Computed values

amorphous InGaZnO₄ quenched at 3 K/ps, O atom (neighbours Ga at 1.87 Å (which has 5 O), In at 2.10 Å (5 O), In at 2.12 Å (4 O); 2.5 Å from the defect) at an O vacancy holding two H (charge 0; as two H on metals; the missing O was bonded to 3 In and 1 Zn; nearest metals Zn at 1.9 Å, In at 2.2 Å, In at 2.2 Å, In at 2.3 Å and Ga at 3.1 Å) / r²SCAN (remark: not checked against measurements; a learned potential made the glass; with the core hole its sign may differ) / initial-state O 1s binding-energy shift (relative to its element's mean in the defect-free film): -0.04 eV / initial-state O 1s binding-energy shift (relative to the same atom without the defect): 0.57 eV